compound; symmetry; theory; result
AgCu5Pd2; I4/mmm; r2SCAN; "Cu–Ag nearest-neighbor distance 2.62 angstrom; first-neighbor distance r(Cu–Cu) 2.62 angstrom; Pd–Cu nearest-neighbor distance 2.62 angstrom"
AsPtSr; P-6m2; r2SCAN; "Pt–As nearest-neighbor distance 2.46 angstrom; Sr–Pt nearest-neighbor distance 3.34 angstrom"
F6LiScV; P42nm; r2SCAN+U; "Sc–F nearest-neighbor distance 2.02 angstrom; Li–F nearest-neighbor distance 2.03 angstrom; V–F nearest-neighbor distance 2.07 angstrom"
F5K2NaOV; I4mm; r2SCAN+U; "V–O nearest-neighbor distance 1.64 angstrom; V–F nearest-neighbor distance 1.93 angstrom; Na–F nearest-neighbor distance 2.21 angstrom; K–F nearest-neighbor distance 2.85 angstrom"
FInMo2O7; P2/c; r2SCAN; "Mo–O nearest-neighbor distance 1.71 angstrom; In–F nearest-neighbor distance 2.07 angstrom"
ScY5; Cm; r2SCAN; "first-neighbor distance r(Y–Y) 3.49 angstrom; Y–Sc nearest-neighbor distance 3.50 angstrom"
Ag3Br2Cl6Mo; C2/m; r2SCAN+U+rVV10; "Mo–Cl nearest-neighbor distance 2.43 angstrom; Ag–Br nearest-neighbor distance 2.60 angstrom; Ag–Cl nearest-neighbor distance 2.71 angstrom"
C2Co7La3; R-3m; r2SCAN; "Co–C nearest-neighbor distance 1.95 angstrom; first-neighbor distance r(Co–Co) 2.49 angstrom; La–Co nearest-neighbor distance 2.88 angstrom"
Nb6NiPd; I4/mmm; r2SCAN; "first-neighbor distance r(Nb–Nb) 2.79 angstrom; Nb–Ni nearest-neighbor distance 2.79 angstrom; Nb–Pd nearest-neighbor distance 2.79 angstrom"
GeS3Tl2; C2/m; r2SCAN+rVV10; "Ge–S nearest-neighbor distance 2.18 angstrom; Tl–S nearest-neighbor distance 3.10 angstrom"
TlCaIn2Br5; Cmc21; r2SCAN+rVV10; "Ca–Br nearest-neighbor distance 2.85 angstrom; In–Br nearest-neighbor distance 3.05 angstrom; Tl–Br nearest-neighbor distance 3.16 angstrom"
AuCa2Ni2; Immm; r2SCAN; "first-neighbor distance r(Ni–Ni) 2.37 angstrom; Ni–Au nearest-neighbor distance 2.59 angstrom; Ca–Ni nearest-neighbor distance 2.92 angstrom"
La2OScSn; P4/mmm; r2SCAN; "Sc–O nearest-neighbor distance 2.17 angstrom; La–O nearest-neighbor distance 2.61 angstrom; La–Sn nearest-neighbor distance 3.39 angstrom"
Ni2GeSe3; Imm2; r2SCAN; "Ni–Se nearest-neighbor distance 2.30 angstrom; Ge–Se nearest-neighbor distance 2.47 angstrom"
Br6HfSr; C2/m; r2SCAN+rVV10; "Hf–Br nearest-neighbor distance 2.59 angstrom; Sr–Br nearest-neighbor distance 3.02 angstrom"
orthorhombic O4Sr2V; -; r2SCAN+U; "V–O nearest-neighbor distance 1.76 angstrom; Sr–O nearest-neighbor distance 2.46 angstrom"
AlLaNpO6; P-31c; r2SCAN+U; "Al–O nearest-neighbor distance 1.93 angstrom; Np–O nearest-neighbor distance 2.06 angstrom; La–O nearest-neighbor distance 2.45 angstrom"
CoCr8; I4/mmm; r2SCAN; "Cr–Co nearest-neighbor distance 2.52 angstrom; first-neighbor distance r(Cr–Cr) 2.53 angstrom"
FrAgPaS3; Cmcm; r2SCAN+rVV10; "Ag–S nearest-neighbor distance 2.50 angstrom; Pa–S nearest-neighbor distance 2.77 angstrom; Fr–S nearest-neighbor distance 3.57 angstrom"
DyN3Tm2; P-3m1; r2SCAN; "Tm–N nearest-neighbor distance 2.40 angstrom; Dy–N nearest-neighbor distance 2.43 angstrom"
N5NpSr5; C2; r2SCAN; "Np–N nearest-neighbor distance 2.17 angstrom; Sr–N nearest-neighbor distance 2.55 angstrom"
Br5CsCuY; C2/c; r2SCAN+rVV10; "Cu–Br nearest-neighbor distance 2.44 angstrom; Y–Br nearest-neighbor distance 2.76 angstrom; Cs–Br nearest-neighbor distance 3.46 angstrom"
AgBa2Pd; Fm-3m; r2SCAN; "Ba–Ag nearest-neighbor distance 3.43 angstrom; Ba–Pd nearest-neighbor distance 3.43 angstrom"
BaO5Sr2Zr; Immm; r2SCAN; "Zr–O nearest-neighbor distance 2.04 angstrom; Sr–O nearest-neighbor distance 2.45 angstrom; Ba–O nearest-neighbor distance 3.02 angstrom"